An O atom (bonded to 1 In and 2 Ga at 1.85 to 2.08 Å) (the higher in coupling of 2 such) in a-InGaZnO (In:Ga:Zn = 1:4:1) (non-defective cell, melt-quench realization 2) was studied in HSE06 on r2SCAN geometries (remark: such values missed their lab check; a learned potential made the glass), where its oxygen-17 quadrupolar coupling C_Q equals 6.87 MHz.

MoCl5 adsorbed on a full inhibitor layer of acetic acid (bound by AcOH + OH* → C2H3O2* + H2O; 4.5 per nm²) on hydroxylated monoclinic ZrO2(-111), with 4.5 bridging OH per nm² (1.33 nm² cell) was studied in transition-state theory on r2SCAN+rVV10 (remark: not checked against measurements; with estimated vibrations), where its molecular desorption activation energy from the local Arrhenius slope at 400 °C equals 0.56 eV, its log₁₀ of the Arrhenius prefactor for desorption of the intact molecule, in s⁻¹, at 400 °C equals 16.5, its 250 °C rate constant for desorption as the intact molecule, as log10(k/s⁻¹) equals 11.1, its 400 °C rate constant for desorption as the intact molecule, as log10(k/s⁻¹) equals 12.4 and its 550 °C rate constant for desorption as the intact molecule, as log10(k/s⁻¹) equals 13.1.

Within r2SCAN, He migration by the interstitial mechanism in Mo (Im-3m) (remark: not checked against measurements) is found to have an Em (3D diffusion, without ZPE) of 0.08 eV and a ZPE-corrected migration barrier for 3D diffusion of 0.07 eV.

the elementary step COOH* → CO* + OH* on Si-terminated IrSi(011) (b < a < c setting) was studied in r2SCAN+rVV10//rev-vdW-DF2 (remark: not checked against measurements), where its reaction energy at infinite separation of the adsorbed species equals -0.72 eV.